DFT results

[r2SCAN+SOC] ScAsTe (space group Pnma), (010) surface, 3.9 Å film (remark: doubtful: it includes the strain energy of another functional's geometry): surface energy σ = 0.63 J/m^2
[HSE06] Ge1 La2 Ni4 P3 (space group No. 115), point defect Si_Ge, 1/4 substitution: substitutional energy = -0.33 eV
[PBEsol] CaLaSe2 (space group I41/amd): density of states N(E) averaged over approximately EF ± 0.2 eV = 0.397 states/eV per atom, shear modulus (VRH average) = 36.02 GPa, Young's modulus (Voigt–Reuss–Hill average) = 91.17 GPa, single-crystal elastic constant C11 = 160.1 GPa, single-crystal elastic constant C12 = 19.74 GPa, single-crystal elastic constant C13 = 16.80 GPa
[HSE06] PtTa2S2Se4, P substituting for Se (3-fold site) in a sheet, 25% P (remark: doubtful): WF = 5.81 eV
[r2SCAN+D3(BJ)-ATM] Au1 Ga2 Pt2 (space group No. 127): atomic volume = 15.6 Å^3/atom
[HSE06] SnGe4C (space group Cm): density of states N(E) averaged over approximately EF ± 0.4 eV = 0.082 states/eV per atom
[HSE06] Bi1 La2 Te1 (101) (space group No. 141), 11.6 Å thick layer (remark: doubtful: it includes the strain energy of another functional's geometry): surface energy σ = 0.72 J/m^2
[PBEsol] BaRh2B2 (space group I4/mmm), (101) surface, 11.0 Å film: surface energy σ = 1.62 J/m^2
[LDA] F3 K1 Sn1 (10-11) (space group No. 148), 16.0 Å thick layer (remark: doubtful: it includes the strain energy of another functional's geometry): surface energy σ = 0.46 J/m^2
[WC] Sn1 Ti2, slab model of the (10-10) surface, ca. 8 Å thick: density of states N(E) averaged over approximately EF ± 0.2 eV = 1.202 states/eV per atom
[r2SCAN+SOC] Zr2NbAu (space group P4/mmm), (110) surface, 7.3 Å film: WF = 4.08 eV
[HSE06] CsAgC2 (space group P42/mmc), neutral O interstitial, 32-atom cell: largest displacement of a host atom = 0.904 Å
[PBEsol] Hf4 N5 Nb1 (space group No. 87): density of states N(E) averaged over approximately EF ± 0.2 eV = 0.257 states/eV per atom, shear modulus (VRH average) = 169.6 GPa, Young's modulus (Voigt–Reuss–Hill average) = 426.1 GPa, single-crystal elastic constant C11 = 598.6 GPa, single-crystal elastic constant C12 = 173.8 GPa, single-crystal elastic constant C13 = 102.7 GPa
[PBEsol] Ba4 In1 Zn2 (0001) (space group No. 166), 9.3 Å thick layer: density of states N(E) averaged over approximately EF ± 0.2 eV = 0.936 states/eV per atom
[r2SCAN] Ni1 Sc2 Zn1 (space group No. 123): density of states N(E) averaged over approximately EF ± 0.4 eV = 0.631 states/eV per atom
[PBEsol] Ge1 La1 Rh1 (11-20) (space group No. 194), 6.4 Å thick layer: surface energy σ = 1.43 J/m^2
[vdW-DF-cx] ordered Mg0.8Zn0.2Ag (110) (space group No. 123), 9.2 Å thick layer: WF = 3.81 eV
[r2SCAN] Pd1 Sc1 Si1 (11-20) (space group No. 187), 4.2 Å thick layer: mean NN distance = 2.531 Å, separation of the film's two opposite outermost atomic planes = 2.167 Å, shortest interatomic distance = 2.457 Å
[vdW-DF-cx] Cr3 Mo4 Ta2 V2 W5 (space group No. 121) (remark: doubtful: it includes the strain energy of another functional's geometry): formation energy referenced to the P-4m2 phases of TaVW4Mo2 and TaVCr4Mo2 = 39.69 meV/atom
[PBEsol] Mg2Cd3S2Se3 (space group Cm): hole effective mass mh* harmonically averaged over directions = 0.558 m₀, shear modulus (VRH average) = 16.17 GPa, Young's modulus (Voigt–Reuss–Hill average) = 44.06 GPa, Hill-averaged Poisson ratio = 0.362, polycrystalline longitudinal sound velocity = 4.115 km/s
[PET-OMat-S (machine-learned potential)] LaPt2SnP (space group Cmme), C substituting for P, 1 in 6: substitutional energy = 3.40 eV
[v2-sregTM] B1 Ba1 Pd4 (001) (space group No. 62), 6.0 Å thick layer: WF = 2.95 eV
[HSE06] Mo4 Ta5 (100) (space group No. 139), 19.3 Å thick layer (remark: doubtful: it includes the strain energy of another functional's geometry): surface energy σ = 3.72 J/m^2
[optB88-vdW] Cd1 Rb2 Sn1 (space group No. 63): atomic volume = 39.9 Å^3/atom